PBEsol ΔSCF on r²SCAN+rVV10 geometries run on clean Al(111), O atom (in C5H7CuO2; bonded to C, and to Al of the surface) of the adsorbed product of the step Cu(acac)2 → Cu(acac)* + acac*, adsorption density 0.91 nm⁻² (remark: not checked against measurements; the product may have lower forms) finished: core-level O 1s binding-energy shift (relative to O bonded to 2 H in gaseous H2O, after adding the adsorbate-free surface's work function) = -3.74 eV
r²SCAN ΔSCF run on amorphous phase of In-Ga-Zn-O with 2:1:3 cation stoichiometry, O atom (of a hydroxyl; neighbours Ga at 1.95 Å (which has 5 O), In at 2.15 Å (6 O); H at 1.011 Å; 1.01 Å from the defect) at interstitial H (charge -1; as a hydroxyl; nearest metals Ga at 2.3 Å, In at 2.7 Å, Zn at 2.7 Å, In at 2.9 Å and In at 3.0 Å) (remark: a learned potential made the glass; the structure isn't a minimum in HSE06; it may ionize in a larger cell; metals trap two of the electrons, and in HSE06 such forms are almost never as stable as charge +1; without the cell's charged background, about 0.2 eV higher per unit of positive charge) finished: core-level O 1s binding-energy shift (relative to its element's mean in the defect-free film) = 1.19 eV
LAK ΔSCF on r²SCAN geometries run on non-crystalline Ga-Zn oxide of metal composition Ga:Zn = 1:2, O atom (neighbours Zn at 1.94 Å (which has 4 O), Ga at 1.95 Å (5 O), Zn at 2.00 Å (5 O), Zn at 2.06 Å (5 O)), pristine structure from quench run 3 (remark: not checked against measurements; a learned potential made the glass) finished: core-level O 1s binding-energy shift (relative to its element's mean in the defect-free film) = -0.57 eV
r²SCAN ΔSCF on HSE06 geometries run on Al2O3 on (001) silicon, O atom (bonded to 3 Al at 1.82 to 2.15 Å; 4.8 Å from the defect's centre; 6.5 Å into the amorphous Al2O3 from the interface) at an O vacancy (charge 0; 3.8 Å into the amorphous Al2O3 from the interface) in a stack (remark: atoms' shifts narrowly missed their lab check; one small model of the interface; includes a wider rearrangement of the stack; not converged with the cell's size) finished: core-level O 1s binding-energy shift (relative to the mean line inside the amorphous Al2O3 without the defect) = 0.52 eV